Ta-W-Ga compound TaW$_2$Ga [Fm-3m] / DFT-r2SCAN / mean atomic volume 16.0 A^3/atom